formula & symmetry & method & result \\
\hline
intermetallic SrMgPd2Ga & I-4m2 & r²SCAN & ρλ along the worst axis 19.8 ×10⁻¹⁶ Ω m² \\
chromium arsenide (CrAs) & P6_3/mmc & r²SCAN & ρλ along the worst axis 38.5 ×10⁻¹⁶ Ω m² \\
Ag3CuSb3Se8 & R-3m & r²SCAN & ρλ along the worst axis 37.4 ×10⁻¹⁶ Ω m²; spin polarisation of the current 30 % \\
intermetallic Y3ScZn2 & P4/mmm & r²SCAN & ρλ along the worst axis 30.2 ×10⁻¹⁶ Ω m²; spin polarisation of the current -3 % \\
intermetallic LaMg2Ir2 & I4/mmm & r²SCAN & ρλ along the worst axis 38.3 ×10⁻¹⁶ Ω m² \\
Sc3Mn3Ge2Si & P-62m & r²SCAN & ρλ along the worst axis 122 ×10⁻¹⁶ Ω m² \\
calcium nickel aluminum silicide (CaNiAlSi2) & I-4m2 & r²SCAN & ρλ along the worst axis 24.6 ×10⁻¹⁶ Ω m² \\
intermetallic RuZn3 & I4/mmm & r²SCAN & ρλ along the worst axis 14.8 ×10⁻¹⁶ Ω m²; spin polarisation of the current 32 % \\
TaVRhIr & I-4m2 & r²SCAN & ρλ along the worst axis 14.1 ×10⁻¹⁶ Ω m² \\
Cu3BSe4 & I-42m & r²SCAN & ρλ along the worst axis 20.8 ×10⁻¹⁶ Ω m² \\
silver copper tin selenide (AgCuSn2Se4) & Fmm2 & r²SCAN+rVV10 & ρλ along the worst axis 129 ×10⁻¹⁶ Ω m² \\
copper nickel oxide (Cu3NiO6) & Cmmm & r²SCAN+U & ρλ along the worst axis 64.9 ×10⁻¹⁶ Ω m²; spin polarisation of the current 13 % \\
yttrium chromium aluminum silicide (Y3CrAl3Si2) & P-62m & r²SCAN & ρλ along the worst axis 101 ×10⁻¹⁶ Ω m² \\
scandium gold antimonide (Sc5Au2Sb) & I4/mcm & r²SCAN & ρλ along the worst axis 34.8 ×10⁻¹⁶ Ω m² \\
intermetallic FeAuZn & P4/nmm & r²SCAN & ρλ along the worst axis 50.1 ×10⁻¹⁶ Ω m² \\
calcium iridium arsenide (Ca3Ir2As3) & Cmcm & r²SCAN & ρλ along the worst axis 48.7 ×10⁻¹⁶ Ω m² \\
zirconium cobalt silicide (Zr2Co2Si) & C2/c & r²SCAN & ρλ along the worst axis 23.1 ×10⁻¹⁶ Ω m² \\
lanthanum platinum aluminum germanide (La2Pt3AlGe4) & P-4m2 & r²SCAN & ρλ along the worst axis 32.4 ×10⁻¹⁶ Ω m² \\
La3U2Tc4 & C2/m & r²SCAN & ρλ along the worst axis 34.8 ×10⁻¹⁶ Ω m² \\
ytterbium copper tungsten oxide (YbCuW2O8) & P2/c & r²SCAN & ρλ along the worst axis 185 ×10⁻¹⁶ Ω m²; spin polarisation of the current -100 % \\
Mg2Co3P & P63/mmc & r²SCAN & ρλ along the worst axis 26.9 ×10⁻¹⁶ Ω m² \\
yttrium zinc aluminum germanide (YZnAlGe2) & P3m1 & r²SCAN & ρλ along the worst axis 81.3 ×10⁻¹⁶ Ω m² \\
Ti3V3Au2 & Pmm2 & r²SCAN & ρλ along the worst axis 28.9 ×10⁻¹⁶ Ω m²; spin polarisation of the current -17 % \\
Pd5GeBi & P4/mmm & r²SCAN & ρλ along the worst axis 17.9 ×10⁻¹⁶ Ω m² \\
intermetallic MgAg4Sn & C2/m & r²SCAN & ρλ along the worst axis 15.0 ×10⁻¹⁶ Ω m² \\
platinum aluminum silicide (Pt4AlSi) & P4/mmm & r²SCAN & ρλ along the worst axis 16.8 ×10⁻¹⁶ Ω m² \\
intermetallic ScTa6Sn6 & P6/mmm & r²SCAN & ρλ along the worst axis 51.0 ×10⁻¹⁶ Ω m² \\
Ti2CrAg & P4/mmm & r²SCAN & ρλ along the worst axis 20.4 ×10⁻¹⁶ Ω m²; spin polarisation of the current 2 % \\
intermetallic LaRuGa6 & P4/mmm & r²SCAN & ρλ along the worst axis 17.3 ×10⁻¹⁶ Ω m² \\
ordered MgIn1.5Ga0.5 & Pmm2 & r²SCAN & ρλ along the worst axis 10.6 ×10⁻¹⁶ Ω m² \\
niobium gold silicide (Nb5Au4Si4) & I4/m & r²SCAN & ρλ along the worst axis 29.3 ×10⁻¹⁶ Ω m² \\
intermetallic RhGa2 & Cmcm & r²SCAN & ρλ along the worst axis 35.3 ×10⁻¹⁶ Ω m² \\